First-principles data

Compound, System, Functional, Remark, Stable charge state throughout the Si band gap [e]
interstitial Na near the interface of HfO2/SiO2 on Si(001) (model 2), "2.8 Å into the amorphous SiO2 from interface 3, the second interface of SiO2 with HfO2, bonded to 2 O at charge +1", DFT-r2SCAN, one site in one model; shallow levels aren't counted, 1
Si dangling bond (backed by three O) with added O near the interface of SiO2 on Si(110), 4.3 Å from interface 2 on the amorphous SiO2 side, DFT-r2SCAN, one site in one model; shallow levels aren't counted; a lower structure may be missing, -1